First-principles data

In(101) on MoB(110) (α-MoB structure)
functional: r2SCAN+rVV10
interface separation energy: 2.04 J/m²
Wad (capped at 2γ_metal): 1.03 J/m²
Young contact angle θY: 0 °
vertical distance across the interface: 2.07 Å

SiS2(010)/ZnSiAs2(100) stack
functional: r2SCAN+rVV10
work of separation per unit area: 0.21 J/m²
shortest interfacial contact distance: 3.28 Å
interface dipole barrier: -0.06 eV

LiAlSi(110)/tetragonal HfO2(100) stack
functional: r2SCAN+rVV10
work of separation per unit area: 1.28 J/m²
shortest interfacial contact distance: 1.85 Å
interface dipole barrier: 1.32 eV

P6/mmm LaCu2(0001) on P-6m2 LiPd(0001)
functional: r2SCAN+rVV10
work of separation per unit area: 3.01 J/m²
shortest interfacial contact distance: 2.60 Å
CPD: -2.45 eV

Au(001) on top of W2C(101) (ζ-Fe2N type)
functional: r2SCAN+rVV10
interface separation energy: 3.25 J/m²
Wad (capped at 2γ_metal): 2.79 J/m²
Young contact angle θY: 0 °
vertical distance across the interface: 1.89 Å

Pbcn V2C(010) on I-42d CuGaSe2(101)
functional: r2SCAN+rVV10
remark: this method failed a lab check: work of separation
work of separation per unit area: 2.39 J/m²

Fm-3m ErAs(100) on P63/mcm Ti5Si3(10-10)
functional: r2SCAN+rVV10
work of separation per unit area: 2.60 J/m²
shortest interfacial contact distance: 2.47 Å
CPD: 0.41 eV

Ba3W2O9(01-12)/SiO2(100) [I-42d] stack
functional: r2SCAN+rVV10
work of separation per unit area: 1.12 J/m²
shortest interfacial contact distance: 1.64 Å
interface dipole barrier: -1.19 eV

Pbcn Mo2C(101) on R-3m KErS2(0001)
functional: r2SCAN+rVV10
remark: this method failed a lab check: work of separation
work of separation per unit area: 0.73 J/m²

InTe(110)/Sr2NI(10-14) stack
functional: r2SCAN+rVV10
remark: this method failed a lab check: work of separation
work of separation per unit area: 0.64 J/m²

F-43m ZnSe(110) on P4mm BaTiO3(110)
functional: r2SCAN+rVV10
work of separation per unit area: 1.06 J/m²
shortest interfacial contact distance: 2.00 Å
interface dipole barrier: 1.89 eV

ZrGe(110)/tetragonal BaTiO3(110) stack
functional: r2SCAN+rVV10
remark: this method failed a lab check: work of separation
work of separation per unit area: 1.80 J/m²